Calculated properties

compound; space group; system; method; median free path (heat carriers) [nm]; median speed (heat carriers) [km/s]; median lifetime (heat carriers) [ps]
CuVO3F; P-1, no. 2; T/K = 300; DFT-r2SCAN; 17; 3.3; 4.9